optB88-vdW//r²SCAN+rVV10 predicts that the reaction [C5H7O2]* + Ru(chd)(CO)3 → [C5H7O2]Ru(chd)(CO)2* + CO (Ru(chd)(CO)3 = tricarbonyl(1,3-cyclohexadiene)ruthenium) at a full inhibitor layer of acetylacetone (enol) (bound by Hacac → C5H7O2* + ½ H2; 2.5 per nm²) on pristine Ru(0001) (1.57 nm² cell) (remark: not checked against measurements; an unconfirmed saddle) has a transition-state energy relative to the separated reactants of 0.89 eV and an ETS − EIS, with the adsorbed state as initial state (IS) of 1.80 eV. rev-vdW-DF2 on r²SCAN+rVV10 geometries predicts that the reaction C=C + H2O → C(OH)-CH of one molecule with one C=C bond in a-C:H with 36 at.% H (modeled as C96H54) (mean over 3 typical bonds) (remark: barely checked against measurements; the glass is a bond-switching model; probably about 0.2 eV too low, to judge by coupled cluster on molecules) has a saddle-point energy (isolated molecule + pristine glass taken as zero) of 2.53 eV and a reaction barrier measured from the molecule's most stable state beside the bond of 2.35 eV. r²SCAN+rVV10 gives the reaction Ru(tmm)(CO)3 → Ru(tmm)(CO)2* + CO (Ru(tmm)(CO)3 = tricarbonyl(trimethylenemethane)ruthenium) at a full inhibitor layer of 2,2,6,6-tetramethyl-3,5-heptanedione (enol) (bound by Hthd + OH* → C11H19O2* + H2O; 1.4 per nm²) on OH-terminated amorphous SiO2 (4.1 OH nm⁻²) (1.45 nm² cell) (remark: not checked against measurements; an unconfirmed saddle; one patch of a glass that a learned potential made; the reference layer relaxed to a lower form; the slab has a lower form) a transition-state energy relative to the separated reactants of 1.70 eV, an ETS − EIS, with the adsorbed state as initial state (IS) of 2.26 eV and a ΔETS = ETS(with inhibitor) − ETS(without inhibitor), best site on each surface of 0.67 eV. rev-vdW-DF2 on r²SCAN+rVV10 geometries gives the reaction Si-O + HBr → Si-Br + H-O of one molecule with one Si-O bond in organosilicate glass (SiCOH) with CH3/Si = 1 (Si22C22O33H66 model) (mean over 3 typical bonds) (remark: barely checked against measurements; the glass is a bond-switching model; probably about 0.2 eV too low, to judge by coupled cluster on molecules) a saddle-point energy (isolated molecule + pristine glass taken as zero) of 1.15 eV and a reaction barrier measured from the molecule's most stable state beside the bond of 1.26 eV. HSE06-D3(BJ)//r²SCAN+rVV10 gives the reaction Mo(CO)6 → MoC6O6(NH2)* (in which the surface's Si-N bond parts, with what it took from the surface in brackets) at a full inhibitor layer of hexafluoroacetylacetone (enol) (bound by Hhfac + NH2* → C5HO2F6* + NH3; 1.7 per nm²) on NH2/NH-terminated amorphous Si3N4 (4.3 NH2/nm², 4.3 NH/nm²) (1.16 nm² cell) (remark: not checked against measurements; its edge-sharing tetrahedra may be unusually reactive; one patch of a glass that a learned potential made; the slab has a lower form) a transition-state energy relative to the separated reactants of 1.28 eV, an ETS − EIS, with the adsorbed state as initial state (IS) of 1.68 eV, a ΔETS = ETS(with inhibitor) − ETS(without inhibitor), best site on each surface of 0.40 eV and an E(adsorbed products) − E(separated reactants) of -0.09 eV. r²SCAN+rVV10 gives the reaction HfCp(NMe2)3 → Hf(C5H5)(NMe2)2* + NMe2* (HfCp(NMe2)3 = (cyclopentadienyl)tris(dimethylamido)hafnium) at a full inhibitor layer of iodoethane (bound by EtI → C2H5* + I*; 2.7 per nm²) on pristine Cu(111) (1.48 nm² cell) (remark: not checked against measurements; a structure isn't fully relaxed; from a constrained structure, not a true saddle; the inhibitors move aside, over an unknown barrier) a transition-state energy relative to the separated reactants of 1.10 eV, an ETS − EIS, with the adsorbed state as initial state (IS) of 1.92 eV and a ΔETS = ETS(with inhibitor) − ETS(without inhibitor), best site on each surface of 1.87 eV. optB88-vdW//r²SCAN+rVV10 predicts that the reaction MoCl5 → MoCl4* + Cl* at a full inhibitor layer of methanesulfonic acid (bound by MeSO3H → CH3SO3* + ½ H2; 6.1 per nm²) on pristine W(110) (1.48 nm² cell) (remark: not checked against measurements; from a constrained structure, not a true saddle) has a transition-state energy relative to the separated reactants of 2.76 eV and a ΔETS = ETS(with inhibitor) − ETS(without inhibitor), best site on each surface of 8.76 eV. rev-vdW-DF2//r²SCAN+rVV10 predicts that the reaction O-H* + MoCp2H2 → O-MoH2(C5H5)* + CpH (MoCp2H2 = bis(cyclopentadienyl)dihydridomolybdenum) at a full inhibitor layer of aniline (bound by aniline + OH* → C6H6N* + H2O; 4.5 per nm²) on OH-terminated amorphous Al2O3 (7.2 OH nm⁻²) (1.11 nm² cell) (remark: not checked against measurements; from a constrained structure, not a true saddle; one patch of a glass that a learned potential made; the slab has a lower form) has a transition-state energy relative to the separated reactants of 7.48 eV, an ETS − EIS, with the adsorbed state as initial state (IS) of 7.91 eV and a ΔETS = ETS(with inhibitor) − ETS(without inhibitor), best site on each surface of 6.83 eV. r²SCAN+rVV10 predicts that the reaction O-H* + HfI4 → O-HfI3* + HI at a full inhibitor layer of ethanol (bound by EtOH + OH* → C2H5O* + H2O; 5.9 per nm²), less one molecule per cell, on OH-terminated amorphous HfO2 (6.7 OH nm⁻²) (1.19 nm² cell) (remark: not checked against measurements; a lower path may exist; an unconfirmed saddle; one patch of a glass that a learned potential made) has a transition-state energy relative to the separated reactants of 0.68 eV, an ETS − EIS, with the adsorbed state as initial state (IS) of 1.45 eV and a ΔETS = ETS(with inhibitor) − ETS(without inhibitor), best site on each surface of 2.82 eV. r²SCAN+rVV10 gives the reaction MoO2Br2 → MoO2Br* + Br* at a full inhibitor layer of butanethiol (bound by BuSH → C4H9S* + ½ H2; 5.6 per nm²) on TiN (100), bare (1.78 nm² cell) (remark: not checked against measurements; from a constrained structure, not a true saddle; other bonds change too; the inhibitors move aside, over an unknown barrier; the reference layer relaxed to a lower form; the top may be a constrained point on the way into the layer) a transition-state energy relative to the separated reactants of 0.67 eV and a ΔETS = ETS(with inhibitor) − ETS(without inhibitor), best site on each surface of 4.87 eV. PBE0-D3(BJ) on r²SCAN+rVV10 geometries predicts that the reaction Si-O + H2O → Si-OH + H-O of one molecule with one Si-O bond in SiOₓ glass (x = 1.5, simulated as Si44O66) (at one 1.64 Å bond picked as typical, with the attacked Si bonded to 4 O, and the leaving O to 2 Si at an angle of 124° to the bond) (remark: barely checked against measurements; the glass is a bond-switching model; probably about 0.2 eV too low, to judge by coupled cluster on molecules; the highest of 2 saddles; a higher saddle may lie on the way) has a saddle-point energy (isolated molecule + pristine glass taken as zero) of 1.56 eV and a reaction barrier measured from the molecule's most stable state beside the bond of 2.13 eV. HSE06-D3(BJ)//r²SCAN+rVV10 gives the reaction [C2H5O]* + Hf(NMe2)4 → NMe2* + [C2H5O]Hf(NMe2)3 (Hf(NMe2)4 = tetrakis(dimethylamido)hafnium) at a full inhibitor layer of ethanol (bound by EtOH + OH* → C2H5O* + H2O; 3.4 per nm²) on amorphous MoO3 with 4.1 OH per nm² (a model of molybdenum's native oxide) (1.46 nm² cell) (remark: not checked against measurements; from a constrained structure, not a true saddle; one patch of a glass that a learned potential made) a transition-state energy relative to the separated reactants of -1.35 eV and an ETS − EIS, with the adsorbed state as initial state (IS) of 0.36 eV. PBE0-D3(BJ) on r²SCAN+rVV10 geometries predicts that the reaction Si-H + HF → Si-F + H2 of one molecule with one Si-H bond in hydrogenated amorphous Si network (H12Si108) in which 10% of the atoms are H (at one 1.49 Å bond picked as typical, with the attacked Si bonded to 2 H and 2 Si, and the leaving H to 1 Si) (remark: barely checked against measurements; a learned potential made the glass; some cells of the glass have a lower form; probably about 0.2 eV too low, to judge by coupled cluster on molecules) has a saddle-point energy (isolated molecule + pristine glass taken as zero) of 1.41 eV. r²SCAN+rVV10 gives the reaction Ru(chd)(CO)3 → RuC9H8O3* (in which its Ru-C bond parts; Ru(chd)(CO)3 = tricarbonyl(1,3-cyclohexadiene)ruthenium) on pristine Pt(111) (1.07 nm² cell) (remark: this method missed its lab check on barriers; its electronic state is in doubt; the saddle may be that of another motion) a transition-state energy relative to the separated reactants of -0.80 eV. PBE0-D3(BJ) on r²SCAN+rVV10 geometries gives the reaction B-N + H2 → B-H + H-N of one molecule with one B-N bond in trigonally bonded (sp²) a-BN (at one 1.46 Å bond picked as typical, with the attacked B bonded to 3 N, and the leaving N to 3 B at angles of 119° and 129° to the bond) (remark: barely checked against measurements; the glass is a bond-switching model; probably about 0.2 eV too low, to judge by coupled cluster on molecules; the attacked bond doesn't fully break) a saddle-point energy (isolated molecule + pristine glass taken as zero) of 1.86 eV and a reaction barrier measured from the molecule's most stable state beside the bond of 2.03 eV. PBE0-D3(BJ) on r²SCAN+rVV10 geometries predicts that the reaction Si-Si + NH3 → Si-NH2 + H-Si of one molecule with one Si-Si bond in a-SiC:H with 42 at.% H (modeled as Si40C44H60) (mean over 3 typical bonds) (remark: barely checked against measurements; the glass is a bond-switching model; probably about 0.2 eV too low, to judge by coupled cluster on molecules; many such bonds gave no path; at some sites the attacked bond doesn't fully break) has a saddle-point energy (isolated molecule + pristine glass taken as zero) of 2.87 eV and a reaction barrier measured from the molecule's most stable state beside the bond of 2.56 eV. r²SCAN+rVV10 gives the reaction [C5H4N]* + Mo(NtBu)2(NMe2)2 → NMe2* + [C5H4N]Mo(NtBu)2(NMe2)* (Mo(NtBu)2(NMe2)2 = bis(tert-butylimido)bis(dimethylamido)molybdenum) at a full inhibitor layer of pyridine (bound by pyridine → C5H4N* + ½ H2; 4.6 per nm²) on pristine Mo(110) (1.54 nm² cell) (remark: not checked against measurements; from a constrained structure, not a true saddle) a transition-state energy relative to the separated reactants of 4.33 eV and an ETS − EIS, with the adsorbed state as initial state (IS) of 5.11 eV. PBE0-D3(BJ) on r²SCAN+rVV10 geometries predicts that the reaction Si-N + NH3 → Si-NH2 + H-N of one molecule with one Si-N bond in amorphous SiOCN with 11% H (modelled as Si40O40N18C10H14) (at one 1.77 Å bond picked as typical, with the attacked Si bonded to 1 O and 3 N, and the leaving N to 3 Si at angles of 119° and 122° to the bond) (remark: barely checked against measurements; the glass is a bond-switching model; probably about 0.2 eV too low, to judge by coupled cluster on molecules; the highest of 2 saddles) has a saddle-point energy (isolated molecule + pristine glass taken as zero) of 2.56 eV and a reaction barrier measured from the molecule's most stable state beside the bond of 3.09 eV. optB88-vdW//r²SCAN+rVV10 gives the reaction [C4H9S]* + MoO2Cl2 → Cl* + [C4H9S]MoO2Cl at a full inhibitor layer of butanethiol (bound by BuSH → C4H9S* + ½ H2; 6.1 per nm²) on pristine Co(0001) (1.47 nm² cell) (remark: not checked against measurements; from a constrained structure, not a true saddle; the top may be a constrained point on the way into the layer) a transition-state energy relative to the separated reactants of 2.12 eV.